Si0.5Ge0.5(100) (2×1) reconstruction with one Cl on each atom of the dimers, etch step (*Ge)(*Si)(*SiCl)GeCl + Cl(g) → (*Ge)(*SiCl)GeCl2 + *Si• (Cl• breaking the Ge-Si back bond, from the Ge side), at a site where one Ge atom starts bonded to Cl at 2.16, Si at 2.41, Si at 2.47, Ge at 2.44 Å, 1.22 nm² cell by RPBE//r2SCAN+rVV10 (remark: r2SCAN+rVV10 missed its lab check on barriers; its electronic state is in doubt; one random arrangement of the alloy; other bonds change too; semilocal DFT tends to lower or remove radicals' barriers; the saddle may be that of another motion; without the halogen atom's spin-orbit coupling) → saddle-point energy relative to the separated reactants 0.19 eV
HfO2 with an amorphous structure, reaction Hf-O + H2S → Hf-SH + H-O of one molecule with one Hf-O bond, attack at Hf 6-fold coordinated by O, leaving O 3-fold coordinated by Hf at 106° and 147° to the reacting bond, one 2.08 Å bond chosen for low TS and product energies by r2SCAN on r2SCAN+rVV10 geometries (remark: barely checked against measurements; a learned potential made the glass; other bonds change too; probably about 0.2 eV too low, to judge by coupled cluster on molecules; the search is unsure in glasses with a metal; the highest of 2 saddles; the attacked bond doesn't fully break; a higher saddle may lie on the way) → TS energy (relative to the isolated molecule and bare glass) 2.02 eV, activation energy relative to the molecule's lowest-energy state next to the bond 1.20 eV
organosilicate glass (SiCOH) with CH2 as a quarter of its bridges (modelled as Si32C16O48H32), reaction Si-C + HBr → Si-Br + H-C of one molecule with one Si-C bond, at one 1.87 Å bond picked for a low transition state, with the attacked Si bonded to 2 O and 2 C, and the leaving C to 2 H and 2 Si at angles of 108°, 108° and 120° to the bond by PBE0-D3(BJ) on r2SCAN+rVV10 geometries (remark: barely checked against measurements; the glass is a bond-switching model; probably about 0.2 eV too low, to judge by coupled cluster on molecules) → TS energy (relative to the isolated molecule and bare glass) 0.98 eV, activation energy relative to the molecule's lowest-energy state next to the bond 1.18 eV
Ge(111) with a monolayer of H (one on each outermost Ge atom), etch step (*Ge)SiI3 + H(g) → *Ge• + SiHI3(g) (H• breaking the last Si-Ge back bond, from the Si side), supercell cross-section 1.25 nm² by HSE06-D3(BJ)//r2SCAN+rVV10 with a ωB97M-V cluster correction (remark: r2SCAN+rVV10 missed its lab check on barriers; a lower path may exist; any barrier to the etchant's arrival is left out; for an etchant aimed at that atom, though a free one may go elsewhere; its electronic state is in doubt; semilocal DFT tends to lower or remove radicals' barriers) → saddle-point energy relative to the separated-reactant asymptote -0.57 eV, backward barrier from the surface-bound products 0.71 eV
amorphous C96H54 (a-C:H, [H] = 36 at.%), reaction C=C + HBr → C(Br)-CH of one molecule with one C=C bond, at one 1.34 Å bond picked as typical, with the attacked C bonded to 1 H and 2 C, and the double bond's other C to 3 C at angles of 113° and 127° to the bond by r2SCAN+rVV10 (remark: barely checked against measurements; the glass is a bond-switching model; probably about 0.2 eV too low, to judge by coupled cluster on molecules; the highest of 2 saddles) → TS energy (relative to the isolated molecule and bare glass) 1.58 eV
InGaZnO4 with an amorphous structure, reaction In-O + H2 → In-H + H-O of one molecule with one In-O bond, lowest among the bonds of this kind examined by rev-vdW-DF2 on r2SCAN+rVV10 geometries (remark: barely checked against measurements; a learned potential made the glass; probably about 0.2 eV too low, to judge by coupled cluster on molecules; the search is unsure in glasses with a metal; reducing the cations instead may be far more favourable; includes a lasting rearrangement of the glass) → TS energy (relative to the isolated molecule and bare glass) 0.67 eV
Si22C22O33H66 model of organosilicate glass (SiCOH) with a methyl-to-silicon ratio of 1, reaction Si-O + CH3OH → Si-OCH3 + H-O of one molecule with one Si-O bond, single typical site: bond length 1.62 Å, Si under attack with 3 O and 1 C neighbors, departing O with 2 Si neighbors and a bond angle of 132° by r2SCAN on r2SCAN+rVV10 geometries (remark: barely checked against measurements; the glass is a bond-switching model; probably about 0.2 eV too low, to judge by coupled cluster on molecules) → TS energy (relative to the isolated molecule and bare glass) 1.82 eV, activation energy relative to the molecule's lowest-energy state next to the bond 2.07 eV
hydrogenated amorphous silicon-carbon alloy (a-SiC:H) with 42 at.% H (model composition Si40C44H60), reaction Si-Si + HBr → Si-Br + H-Si of one molecule with one Si-Si bond, one typical scissile bond of 2.39 Å, first coordination shell of the attacked Si: 1 H, 2 C, 1 Si, of the leaving Si: 2 C, 2 Si at 95°, 115° and 130° from the bond by r2SCAN+rVV10 (remark: barely checked against measurements; the glass is a bond-switching model; probably about 0.2 eV too low, to judge by coupled cluster on molecules; the highest of 2 saddles) → TS energy (relative to the isolated molecule and bare glass) 2.38 eV, activation energy relative to the molecule's lowest-energy state next to the bond 1.84 eV
Zn2SiO4 with an amorphous structure, reaction Si-O + H2 → Si-H + H-O of one molecule with one Si-O bond, lowest among the bonds of this kind examined by rev-vdW-DF2 on r2SCAN+rVV10 geometries (remark: barely checked against measurements; a learned potential made the glass; probably about 0.2 eV too low, to judge by coupled cluster on molecules; the search is unsure in glasses with a metal; reducing the cations instead may be far more favourable; a higher saddle may lie on the way) → TS energy (relative to the isolated molecule and bare glass) 1.07 eV
α-cristobalite SiO2(101) with 4.9 single silanols per nm², etch step (*O)2SiF2 + HCl(g) + NH3(g) → (*O)SiClF2 + *OH + NH3(g) (HCl breaking the Si-O back bond, with NH3 as the proton's relay; once the site has reacted with 1 HF), 1.63 nm² cell by r2SCAN+rVV10 (remark: this method missed its lab check on barriers; a higher saddle may lie on the way; the saddle covers only a later part of the step) → saddle-point energy relative to the separated-reactant asymptote -0.54 eV
mono-Cl-terminated Si(100)-(2×1) (one Cl bonded to each dimer atom), etch step Cl(g) → Cl (on its neighbour Si), with none of the surface's bonds parted (the first reaction of Cl• near the Si-Si back bond of (*O)(*Si)(*SiCl)SiCl; O inserted in one of its back bonds), 1.18 nm^2 surface supercell by r2SCAN+rVV10 (remark: this method missed its lab check on barriers; another bond may react more easily; its electronic state is in doubt; semilocal DFT tends to lower or remove radicals' barriers; the etchant has already bound at the start; the path was followed in a higher electronic state; the saddle may be that of another motion; without the halogen atom's spin-orbit coupling) → saddle-point energy relative to the separated reactants -1.39 eV
WO3 with an amorphous structure, reaction W-O + H2O → W-OH + H-O of one molecule with one W-O bond, one site chosen for a low-lying TS, d(W–O) = 1.76 Å, ∠W–O–W = 126°, 5 O on the attacked W, 2 W on the leaving O by r2SCAN+rVV10 (remark: barely checked against measurements; a learned potential made the glass; other bonds change too; its cells are open ones, with large voids; probably about 0.2 eV too low, to judge by coupled cluster on molecules; the search is unsure in glasses with a metal) → TS energy (relative to the isolated molecule and bare glass) -0.41 eV, activation energy relative to the molecule's lowest-energy state next to the bond 0.38 eV
hydrogenated amorphous silicon, with 10% H (modelled as H12Si108), reaction Si-H + H2S → Si-SH + H2 of one molecule with one Si-H bond, lowest found in a search over such bonds by r2SCAN+rVV10 (remark: barely checked against measurements; a learned potential made the glass; some cells of the glass have a lower form; probably about 0.2 eV too low, to judge by coupled cluster on molecules; a higher saddle may lie on the way; the gap nearly closes, so one determinant may be unreliable) → TS energy (relative to the isolated molecule and bare glass) 0.81 eV
a-SiOCN (11 at.% H, Si40O40N18C10H14 supercell), reaction Si-C + CH3OH → Si-OCH3 + H-C of one molecule with one Si-C bond, scission of a representative 1.84 Å bond, with 1 O and 3 C around the attacked silicon and 2 H and 2 Si around the leaving carbon, whose other bonds lie 105°, 109° and 114° from it by PBE0-D3(BJ) on r2SCAN+rVV10 geometries (remark: barely checked against measurements; the glass is a bond-switching model; probably about 0.2 eV too low, to judge by coupled cluster on molecules) → TS energy (relative to the isolated molecule and bare glass) 2.77 eV, activation energy relative to the molecule's lowest-energy state next to the bond 3.57 eV
Si3N4 (amorphous, surface NH2: 4.3 nm⁻², surface NH: 4.3 nm⁻²), etch step (*N)2SiF2 + HF(g) + H2O(g) → (*N)SiF3 + *NH + H2O(g) (HF breaking the Si-N back bond, with H2O as the proton's relay; once the site has reacted with 1 HF), cleavage of the 1.71 Å bond of the Si initially coordinated by F at 1.59 and 1.60 Å and N at 1.71 and 1.73 Å, cell area 1.16 nm² by RPBE//r2SCAN+rVV10 (remark: r2SCAN+rVV10 missed its lab check on barriers; its edge-sharing tetrahedra may be unusually reactive; one patch of a glass that a learned potential made; one site of one small amorphous model; the surface is metastable, as it has a lower form) → saddle-point energy relative to the separated-reactant asymptote 0.93 eV, backward barrier from the surface-bound products 1.51 eV
amorphous Al2SiO5, reaction Al-O + H2 → Al-H + H-O of one molecule with one Al-O bond, mean over 3 typical bonds by r2SCAN on r2SCAN+rVV10 geometries (remark: barely checked against measurements; a learned potential made the glass; probably about 0.2 eV too low, to judge by coupled cluster on molecules; the search is unsure in glasses with a metal; many such bonds gave no path; at some sites the attacked bond doesn't fully break; at some sites a higher saddle may lie on the way) → TS energy (relative to the isolated molecule and bare glass) 2.74 eV
Hf2Si2O5N2 with an amorphous structure, reaction Si-O + HBr → Si-Br + H-O of one molecule with one Si-O bond, at one Si–O–Si linkage of 176°, 1.61 Å breaking bond selected for a low-energy saddle point, target Si bonded to 3 O and 1 N, leaving O to 2 Si by r2SCAN+rVV10 (remark: barely checked against measurements; a learned potential made the glass; probably about 0.2 eV too low, to judge by coupled cluster on molecules; the search is unsure in glasses with a metal; the attacked bond doesn't fully break) → TS energy (relative to the isolated molecule and bare glass) 1.15 eV
bixbyite Y2O3(111) with a bridging hydroxyl coverage of 3.1 OH/nm², reaction O-H* + WF6 → O-WF5* + HF (first ligand exchange), periodic surface cell, 1.94 nm² by ωB97M-V//r2SCAN+rVV10 (remark: r2SCAN+rVV10 missed its lab check on barriers; a higher saddle may lie on the way; other bonds change too) → ΔE_TS with reactants at infinite separation as reference -1.57 eV, backward barrier from the adsorbed products 1.71 eV
LaAlO3 with an amorphous structure, reaction La-O + CH3OH → La-OCH3 + H-O of one molecule with one La-O bond, one representative site: d(La–O) = 2.68 Å, attacked La neighbors 6 O, leaving O neighbors 1 Al + 3 La, ∠La–O–X = 92°, 100°, 141° from this bond by PBE0-D3(BJ) on r2SCAN+rVV10 geometries (remark: barely checked against measurements; a learned potential made the glass; other bonds change too; probably about 0.2 eV too low, to judge by coupled cluster on molecules; the search is unsure in glasses with a metal; the attacked bond doesn't fully break) → TS energy (relative to the isolated molecule and bare glass) 2.66 eV, activation energy relative to the molecule's lowest-energy state next to the bond 0.85 eV
amorphous GeSe2, reaction Se-Se + HCl → Se-Cl + H-Se of one molecule with one Se-Se bond, at one 2.44 Å bond picked as typical, with the attacked Se bonded to 1 Ge and 1 Se, and the leaving Se to 1 Ge and 1 Se at an angle of 93° to the bond by r2SCAN+rVV10 (remark: barely checked against measurements; a learned potential made the glass; other bonds change too; probably about 0.2 eV too low, to judge by coupled cluster on molecules; the gap nearly closes, so one determinant may be unreliable) → TS energy (relative to the isolated molecule and bare glass) 1.65 eV, activation energy relative to the molecule's lowest-energy state next to the bond 2.12 eV
borophosphosilicate glass (BPSG) with 3 B and 2 P atoms per 14 Si atoms (Si28B6P4O75 cell), reaction Si-O + HCl → Si-Cl + H-O of one molecule with one Si-O bond, one 1.6 Å bond screened for low product energy, nearest neighbours 4 O for the attacked Si and 1 B plus 1 Si for the leaving O, whose bond angle is 140° by r2SCAN on r2SCAN+rVV10 geometries (remark: barely checked against measurements; the glass is a bond-switching model; probably about 0.2 eV too low, to judge by coupled cluster on molecules) → TS energy (relative to the isolated molecule and bare glass) 1.78 eV, activation energy relative to the molecule's lowest-energy state next to the bond 1.92 eV
a-SiO_x with x = 1.5 (simulation cell: Si44O66), reaction Si-O + HCl → Si-Cl + H-O of one molecule with one Si-O bond, single typical site: bond length 1.63 Å, Si under attack with 4 O neighbors, departing O with 2 Si neighbors and a bond angle of 156° by PBE0-D3(BJ) on r2SCAN+rVV10 geometries (remark: barely checked against measurements; the glass is a bond-switching model; probably about 0.2 eV too low, to judge by coupled cluster on molecules) → TS energy (relative to the isolated molecule and bare glass) 1.49 eV, activation energy relative to the molecule's lowest-energy state next to the bond 1.61 eV
As2Se3 with an amorphous structure, reaction As-As + H2 → As-H + H-As of one molecule with one As-As bond, representative 2.54 Å As–As bond, attacked As with 2 Se + 1 As neighbours, leaving As with 2 Se + 1 As at 86° and 96° to the bond by r2SCAN+rVV10 (remark: barely checked against measurements; a learned potential made the glass; probably about 0.2 eV too low, to judge by coupled cluster on molecules) → TS energy (relative to the isolated molecule and bare glass) 1.77 eV, activation energy relative to the molecule's lowest-energy state next to the bond 1.62 eV
TeO2 with an amorphous structure, reaction Te-O + HF → Te-F + H-O of one molecule with one Te-O bond, lowest among the bonds of this kind examined by r2SCAN on r2SCAN+rVV10 geometries (remark: barely checked against measurements; a learned potential made the glass; probably about 0.2 eV too low, to judge by coupled cluster on molecules; the molecule may have easier ways to react) → TS energy (relative to the isolated molecule and bare glass) -0.07 eV